According to DFT-HSE06, a (100)-oriented Ag8As surface [I4/mmm] (t_film = 13.0 Å) (remark: doubtful: it includes the strain energy of another functional's geometry) has an E_surf of 0.88 J/m^2.

At the DFT-HSE06 level, a (001)-oriented ordered Si0.5Ge0.5 surface [P4122] (H-terminated 4.2 Å slab) shows a calculated minimum direct band gap of 3.372 eV.